Computed values

| crystal | case | functional | remark | Fermi contact term for ¹¹⁵In [MHz] | principal ¹¹⁵In hyperfine coupling constant of least magnitude [MHz] | principal hyperfine parameter Aii of ¹¹⁵In (second largest in magnitude) [MHz] | principal ¹¹⁵In hyperfine coupling constant of greatest magnitude [MHz] |
|---|---|---|---|---|---|---|---|
| InGaZnO₄ (amorphous) | In atom (neighbours O at 2.10, 2.12, 2.15, 2.23 and 2.36 Å; nearest metal Ga at 3.05 Å; 2.17 Å from the defect) with the most spin in its sphere at an O vacancy (charge +1; the missing O was bonded to 3 In and 1 Ga; nearest metals In at 2.1 Å, In at 2.2 Å, In at 2.3 Å, Ga at 2.3 Å and Ga at 3.3 Å) | LAK on r2SCAN geometries | not checked against measurements; a learned potential made the glass; it may ionize in a larger cell; the isotropic part lacks core polarization; this form is never the stable one in HSE06 | 1717 | 1665 | 1668 | 1818 |